DFT results

Compound & Space group & Functional & Result \\
\hline
DyI6InTl2 & R3 & r²SCAN+rVV10 & 5p orbital population per In atom (occupied states) 1.0; 5p orbital population per I atom (occupied states) 5.3; normalized first moment of the occupied I 5p projected density of states about the VBM -2.07 eV \\
FeLa4OS6 & Cm & r²SCAN & 2p orbital population per O atom (occupied states) 4.7; normalized first moment of the occupied O 2p projected density of states about the VBM -4.04 eV; 3p orbital population per S atom (occupied states) 4.7; normalized first moment of the occupied S 3p projected density of states about the VBM -2.68 eV \\
As3Sc8SeTe4 & R-3m & r²SCAN & 5s orbital population per Te atom (occupied states) 1.7; EF-referenced center of mass of the occupied Te 5s partial DOS -12.44 eV; 5p orbital population per Te atom (occupied states) 4.7; EF-referenced center of mass of the occupied Te 5p partial DOS -4.04 eV; 4p orbital population per Se atom (occupied states) 4.7; EF-referenced center of mass of the occupied Se 4p partial DOS -5.16 eV \\
Sc2GeSi & P21/m & r²SCAN & 3d orbital population per Sc atom (occupied states) 2.0; EF-referenced center of mass of the occupied Sc 3d partial DOS -1.88 eV; 4s orbital population per Ge atom (occupied states) 1.4; EF-referenced center of mass of the occupied Ge 4s partial DOS -9.19 eV; 4p orbital population per Ge atom (occupied states) 3.1; EF-referenced center of mass of the occupied Ge 4p partial DOS -3.29 eV \\
C20H13IO2S & P-1 & r²SCAN+rVV10 & 3p orbital population per S atom (occupied states) 2.7; normalized first moment of the occupied S 3p projected density of states about the VBM -5.01 eV; 5p orbital population per I atom (occupied states) 4.9; normalized first moment of the occupied I 5p projected density of states about the VBM -1.48 eV \\
AsTe & Fm-3m & r²SCAN+rVV10 & 5p orbital population per Te atom (occupied states) 3.9; EF-referenced center of mass of the occupied Te 5p partial DOS -3.74 eV \\
Ca3Sr5Te8 & R-3m & r²SCAN+rVV10 & 5s orbital population per Te atom (occupied states) 1.8; normalized first moment of the occupied Te 5s projected density of states about the VBM -9.86 eV; 5p orbital population per Te atom (occupied states) 5.4; normalized first moment of the occupied Te 5p projected density of states about the VBM -1.43 eV \\
RbK2PaS4 & P2/m & r²SCAN+rVV10 & 4p orbital population per Rb atom (occupied states) 6.0; normalized first moment of the occupied Rb 4p projected density of states about the VBM -9.64 eV; 3p orbital population per K atom (occupied states) 6.0; normalized first moment of the occupied K 3p projected density of states about the VBM -13.18 eV; 6d orbital population per Pa atom (occupied states) 2.7; 5f orbital population per Pa atom (occupied states) 1.7 \\
Y8RuAu2 & C2/m & r²SCAN & 4d orbital population per Y atom (occupied states) 2.1; EF-referenced center of mass of the occupied Y 4d partial DOS -1.40 eV; 4d orbital population per Ru atom (occupied states) 7.5; EF-referenced center of mass of the occupied Ru 4d partial DOS -1.91 eV; 5d orbital population per Au atom (occupied states) 9.5; EF-referenced center of mass of the occupied Au 5d partial DOS -5.00 eV \\
As4LaScY2 & P2/m & r²SCAN+rVV10 & 5d orbital population per La atom (occupied states) 2.1; 4f orbital population per La atom (occupied states) 0.2; EF-referenced center of mass of the occupied La 4f partial DOS -1.54 eV; 4d orbital population per Y atom (occupied states) 1.9; 3d orbital population per Sc atom (occupied states) 1.6; EF-referenced center of mass of the occupied Sc 3d partial DOS -2.03 eV \\
As2PSSc4 & P2/m & r²SCAN & 3p orbital population per P atom (occupied states) 4.1; EF-referenced center of mass of the occupied P 3p partial DOS -3.33 eV; 3p orbital population per S atom (occupied states) 4.8; EF-referenced center of mass of the occupied S 3p partial DOS -5.12 eV \\
AcCsMnTe3 & P2_1/m & r²SCAN+rVV10 & 5p orbital population per Cs atom (occupied states) 6.0; normalized first moment of the occupied Cs 5p projected density of states about the VBM -8.11 eV; 3d orbital population per Mn atom (occupied states) 5.4; normalized first moment of the occupied Mn 3d projected density of states about the VBM -2.92 eV; 6d orbital population per Ac atom (occupied states) 1.9; 5f orbital population per Ac atom (occupied states) 0.4 \\